DFT results

amorphous InGaZnO4 (cooled at 270 K/ps), In atom (neighbours O at 2.03, 2.18, 2.19, 2.20, 2.23 and 2.28 Å; nearest metal Ga at 3.11 Å; 4.41 Å from the defect) at an O vacancy holding one H (charge 0; as H on metal; the missing O was bonded to 2 In and 1 Ga; nearest metals In at 2.0 Å, Zn at 2.2 Å, Zn at 2.6 Å, Zn at 2.7 Å and Ga at 2.9 Å) | r2SCAN (remark: not checked against measurements; a learned potential made the glass; it may ionize in a larger cell; this method's Ga and In couplings were 30 to 70% too small in two measured radicals; the isotropic part lacks core polarization) | isotropic hyperfine parameter a for In-115: 119 MHz | principal value of A(¹¹⁵In) with the smallest magnitude: 116 MHz | intermediate-magnitude principal value of the ¹¹⁵In hyperfine tensor: 116 MHz | principal hyperfine parameter Aii of ¹¹⁵In (largest in magnitude): 124 MHz